Crystal	Space group	System	Method	Remark	Substitution energy [eV]
rhombohedral Al3B2P2As3	R3m, #160	point defect Si_P (next to 1 B), 1 out of 6	DFT-PBE	-	2.18
hexagonal ordered W0.5Mo0.5Te2	P-6m2, #187	point defect As_Te (next to 3 Mo), 1 out of 16	MS2	doubtful: it includes the strain energy of another functional's geometry	0.87
NaLiNb2O6	R3	Zn substituting for Li, 1 in 4	RPBE	doubtful: it includes the strain energy of another functional's geometry	2.99
GaZnInO4	R3m	N substituting for O (next to 1 Ga and 3 In), 1 in 16	DFT-r2SCAN	-	5.34
monoclinic HgZnCd2SSe3	Pm, #6	point defect Sb_Se (next to 1 Cd, 2 Hg and 1 Zn), 1 out of 12	PET-OMAD-S+D3(BJ) (machine-learned potential)	-	1.63
monoclinic tantalum tungsten molybdenum carbide (Ta2WMoC4)	C2, #5	point defect N_C (next to 2 Mo, 3 Ta and 1 W), 1 out of 12	DFT-PBEsol	-	-1.99
Cs2SnBrI5	I4mm	Sb substituting for Sn, 1 in 4	DFT-r2SCAN	-	0.80
BaIr2P2	I4/mmm	Se substituting for P, 1 in 10	AM05	doubtful: it includes the strain energy of another functional's geometry	0.99